crystal & space group & theory & result \\
\hline
Ti5WC6 & C2/m & r2SCAN meta-GGA & bulk modulus 286 GPa \\
TiSn23Ge8Te32 & Cm & r²SCAN+rVV10 & volume 30.9 Å³/atom \\
BaPb3O4 (21-30) surface & P-62c & r2SCAN meta-GGA & surface energy 0.43 J/m2 \\
Hf3OsCu2 & P-3m1 & DFT (PBEsol) & energy of formation -0.32 eV/atom \\